When C<sub>12</sub>H<sub>8</sub>Br<sub>2</sub>O<sub>4</sub>S<sub>2</sub> in C2/c, no. 15 is calculated with r²SCAN+rVV10, the S 3p orbital occupancy per atom is 3.7, the occupied S 3p band center relative to the valence band maximum is -4.58 eV, the Br 4p orbital occupancy per atom is 4.9 and the occupied Br 4p band center relative to the valence band maximum is -4.17 eV. When ordered LaMg<sub>0.8</sub>Zn<sub>0.2</sub> in P4/mmm, no. 123 is calculated with r2SCAN meta-GGA, the La 5d orbital occupancy per atom is 2.7, the occupied La 5d band center relative to the Fermi level is -1.15 eV, the La 4f orbital occupancy per atom is 0.1, the occupied La 4f band center relative to the Fermi level is -0.67 eV, the Zn 3d orbital occupancy per atom is 9.9 and the occupied Zn 3d band center relative to the Fermi level is -7.09 eV. When Zr<sub>6</sub>CoZn<sub>2</sub> in P-62m, no. 189 is calculated with r2SCAN meta-GGA, the Zr 4d orbital occupancy per atom is 3.2, the occupied Zr 4d band center relative to the Fermi level is -1.52 eV, the Co 3d orbital occupancy per atom is 7.9, the occupied Co 3d band center relative to the Fermi level is -2.17 eV, the Zn 3d orbital occupancy per atom is 9.9 and the occupied Zn 3d band center relative to the Fermi level is -7.01 eV. When YPt<sub>2</sub>ZnGa in I-4m2, no. 119 is calculated with r2SCAN meta-GGA, the Ga 4s orbital occupancy per atom is 1.3, the occupied Ga 4s band center relative to the Fermi level is -7.03 eV, the Ga 4p orbital occupancy per atom is 2.5 and the occupied Ga 4p band center relative to the Fermi level is -3.94 eV. When Mg<sub>6</sub>Ag<sub>5</sub>Ge in P2/m, no. 10 is calculated with r2SCAN meta-GGA, the Ag 4d orbital occupancy per atom is 9.9, the occupied Ag 4d band center relative to the Fermi level is -5.48 eV, the Ge 4s orbital occupancy per atom is 1.8, the occupied Ge 4s band center relative to the Fermi level is -8.53 eV, the Ge 4p orbital occupancy per atom is 4.1 and the occupied Ge 4p band center relative to the Fermi level is -2.98 eV. We ran r2SCAN meta-GGA on AgAuSb in F-43m, no. 216 and found that its Sb 5p orbital occupancy per atom is 3.6 and its occupied Sb 5p band center relative to the Fermi level is -3.35 eV. We ran r²SCAN+U+rVV10 on Na6VBr8 in Fm-3m and found that its V 3d orbital occupancy per atom is 3.6, its occupied V 3d band center relative to the valence band maximum is -0.62 eV, its Br 4p orbital occupancy per atom is 5.7 and its occupied Br 4p band center relative to the valence band maximum is -2.62 eV. When Y<sub>8</sub>CSe<sub>3</sub>S<sub>3</sub> in R-3m, no. 166 is calculated with r2SCAN meta-GGA, the Y 4d orbital occupancy per atom is 2.1, the C 2p orbital occupancy per atom is 3.3, the occupied C 2p band center relative to the Fermi level is -2.59 eV, the Se 4p orbital occupancy per atom is 4.6, the occupied Se 4p band center relative to the Fermi level is -4.86 eV and the S 3p orbital occupancy per atom is 4.6. We ran r²SCAN+rVV10 on CsCrP<sub>2</sub>Se<sub>3</sub>S<sub>4</sub> in C2, no. 5 and found that its Cs 5p orbital occupancy per atom is 6.0, its occupied Cs 5p band center relative to the valence band maximum is -7.63 eV, its Cr 3d orbital occupancy per atom is 4.7, its occupied Cr 3d band center relative to the valence band maximum is -1.86 eV, its P 3p orbital occupancy per atom is 2.9 and its Se 4p orbital occupancy per atom is 4.4. When zinc-blende MgSe in F-43m is calculated with r²SCAN+rVV10, the Se 4p orbital occupancy per atom is 5.4 and the occupied Se 4p band center relative to the valence band maximum is -1.33 eV. We ran r2SCAN meta-GGA on Y<sub>3</sub>GeO<sub>2</sub> in Immm, no. 71 and found that its O 2p orbital occupancy per atom is 4.9 and its occupied O 2p band center relative to the Fermi level is -5.80 eV. When Fr2TlLuF6 in Fm-3m is calculated with r2SCAN meta-GGA, the Lu 4f orbital occupancy per atom is 14, the occupied Lu 4f band center relative to the valence band maximum is -1.20 eV, the F 2p orbital occupancy per atom is 5.7 and the occupied F 2p band center relative to the valence band maximum is -2.80 eV. When Ba3Al2Ge2 in C2/m is calculated with r2SCAN meta-GGA, the Ge 4p orbital occupancy per atom is 3.6 and the occupied Ge 4p band center relative to the Fermi level is -1.75 eV. We ran r2SCAN meta-GGA on TaNb5Sb2 in P-4m2 and found that its Ta 5d orbital occupancy per atom is 4.1, its occupied Ta 5d band center relative to the Fermi level is -1.95 eV, its Nb 4d orbital occupancy per atom is 4.4, its occupied Nb 4d band center relative to the Fermi level is -1.91 eV, its Sb 5s orbital occupancy per atom is 1.3 and its occupied Sb 5s band center relative to the Fermi level is -10.68 eV. We ran r²SCAN+rVV10 on C<sub>8</sub>H<sub>24</sub>InPSi<sub>2</sub> in P-1, no. 2 and found that its In 5s orbital occupancy per atom is 1.0, its occupied In 5s band center relative to the valence band maximum is -4.41 eV, its In 5p orbital occupancy per atom is 1.5, its Si 3p orbital occupancy per atom is 2.0, its C 2p orbital occupancy per atom is 3.7 and its occupied C 2p band center relative to the valence band maximum is -4.05 eV. When Sb<sub>2</sub>OS<sub>2</sub> in P4/nmm, no. 129 is calculated with r²SCAN+rVV10, the S 3p orbital occupancy per atom is 4.6 and the occupied S 3p band center relative to the valence band maximum is -3.50 eV. We ran r2SCAN meta-GGA on Sc<sub>2</sub>Au<sub>3</sub>In in P-3m1, no. 164 and found that its Sc 3d orbital occupancy per atom is 1.9, its occupied Sc 3d band center relative to the Fermi level is -2.59 eV, its Au 5d orbital occupancy per atom is 9.6, its occupied Au 5d band center relative to the Fermi level is -5.17 eV, its In 5s orbital occupancy per atom is 1.3 and its occupied In 5s band center relative to the Fermi level is -6.09 eV. When YPdZnIn in F-43m is calculated with r2SCAN meta-GGA, the Y 4d orbital occupancy per atom is 2.4, the occupied Y 4d band center relative to the Fermi level is -2.32 eV, the Pd 4d orbital occupancy per atom is 9.3, the occupied Pd 4d band center relative to the Fermi level is -2.97 eV, the Zn 3d orbital occupancy per atom is 9.9 and the occupied Zn 3d band center relative to the Fermi level is -7.61 eV. We ran r2SCAN meta-GGA on YAgSeS in R-3m and found that its Ag 4d orbital occupancy per atom is 9.9, its occupied Ag 4d band center relative to the valence band maximum is -3.34 eV, its Y 4d orbital occupancy per atom is 1.7, its Se 4p orbital occupancy per atom is 4.9, its occupied Se 4p band center relative to the valence band maximum is -2.42 eV and its S 3p orbital occupancy per atom is 4.7. When intermetallic La2YScBi4 in P2/m, No. 10 is calculated with r²SCAN+rVV10, the La 5d orbital occupancy per atom is 2.0, the La 4f orbital occupancy per atom is 0.2, the occupied La 4f band center relative to the Fermi level is -1.33 eV, the Y 4d orbital occupancy per atom is 1.9, the Sc 3d orbital occupancy per atom is 1.7 and the occupied Sc 3d band center relative to the Fermi level is -1.74 eV. We ran r2SCAN meta-GGA on TaRuSi in Pnma, no. 62 and found that its Ta 5d orbital occupancy per atom is 4.0, its occupied Ta 5d band center relative to the Fermi level is -2.82 eV, its Ru 4d orbital occupancy per atom is 7.4, its occupied Ru 4d band center relative to the Fermi level is -3.02 eV, its Si 3p orbital occupancy per atom is 2.9 and its occupied Si 3p band center relative to the Fermi level is -4.19 eV. When BaNdMn2O6 in P4/mmm is calculated with r²SCAN+U, the O 2p orbital occupancy per atom is 5.1 and the occupied O 2p band center relative to the Fermi level is -3.35 eV. We ran r²SCAN+rVV10 on K<sub>3</sub>Np<sub>2</sub>ZrS<sub>6</sub> in C2/m, no. 12 and found that its S 3p orbital occupancy per atom is 4.8 and its occupied S 3p band center relative to the Fermi level is -4.04 eV. We ran r2SCAN meta-GGA on La<sub>4</sub>OS<sub>4</sub>Cl<sub>2</sub> in Cmc2<sub>1</sub>, no. 36 and found that its S 3p orbital occupancy per atom is 4.7, its occupied S 3p band center relative to the valence band maximum is -1.23 eV, its Cl 3p orbital occupancy per atom is 5.4 and its occupied Cl 3p band center relative to the valence band maximum is -3.51 eV. We ran r2SCAN meta-GGA on ZnTiAs<sub>2</sub>O<sub>6</sub> in Cm, no. 8 and found that its As 4p orbital occupancy per atom is 1.6, its occupied As 4p band center relative to the valence band maximum is -3.40 eV, its O 2p orbital occupancy per atom is 5.0 and its occupied O 2p band center relative to the valence band maximum is -2.78 eV. When KVF<sub>4</sub> in Pna2<sub>1</sub>, no. 33 is calculated with r²SCAN+U, the K 3p orbital occupancy per atom is 6.0, the occupied K 3p band center relative to the valence band maximum is -12.15 eV, the V 3d orbital occupancy per atom is 2.9, the occupied V 3d band center relative to the valence band maximum is -2.34 eV, the F 2p orbital occupancy per atom is 5.6 and the occupied F 2p band center relative to the valence band maximum is -4.64 eV. When Mg3Ti9O20 in P1 is calculated with r²SCAN+U, the Ti 3d orbital occupancy per atom is 1.9, the occupied Ti 3d band center relative to the valence band maximum is -5.87 eV, the O 2p orbital occupancy per atom is 5.0 and the occupied O 2p band center relative to the valence band maximum is -5.37 eV. When K<sub>2</sub>SnO<sub>3</sub> in Pnma, no. 62 is calculated with r2SCAN meta-GGA, the K 3p orbital occupancy per atom is 6.0, the occupied K 3p band center relative to the valence band maximum is -12.01 eV, the Sn 5s orbital occupancy per atom is 0.7, the occupied Sn 5s band center relative to the valence band maximum is -5.50 eV, the Sn 5p orbital occupancy per atom is 1.0 and the occupied Sn 5p band center relative to the valence band maximum is -2.78 eV. We ran r2SCAN meta-GGA on Y<sub>5</sub>Al<sub>4</sub> in P2<sub>1</sub>/c, no. 14 and found that its Y 4d orbital occupancy per atom is 1.9, its occupied Y 4d band center relative to the Fermi level is -1.33 eV, its Al 3p orbital occupancy per atom is 2.5 and its occupied Al 3p band center relative to the Fermi level is -1.43 eV. We ran r2SCAN meta-GGA on YPdGe<sub>2</sub> in Cmcm, no. 63 and found that its Y 4d orbital occupancy per atom is 2.0, its occupied Y 4d band center relative to the Fermi level is -2.60 eV, its Pd 4d orbital occupancy per atom is 9.2, its occupied Pd 4d band center relative to the Fermi level is -3.95 eV, its Ge 4s orbital occupancy per atom is 1.4 and its occupied Ge 4s band center relative to the Fermi level is -9.00 eV. We ran r2SCAN meta-GGA on La<sub>2</sub>Ru<sub>3</sub>Ge<sub>5</sub> in Ibam, no. 72 and found that its Ge 4s orbital occupancy per atom is 1.3, its occupied Ge 4s band center relative to the Fermi level is -8.90 eV, its Ge 4p orbital occupancy per atom is 2.6 and its occupied Ge 4p band center relative to the Fermi level is -3.41 eV. We ran r²SCAN+U+rVV10 on VCl<sub>3</sub>·6H<sub>2</sub>O in P2<sub>1</sub>/c, no. 14 and found that its V 3d orbital occupancy per atom is 3.1, its occupied V 3d band center relative to the valence band maximum is -1.95 eV, its O 2p orbital occupancy per atom is 5.0, its occupied O 2p band center relative to the valence band maximum is -5.46 eV, its H 1s orbital occupancy per atom is 0.4 and its occupied H 1s band center relative to the valence band maximum is -8.17 eV.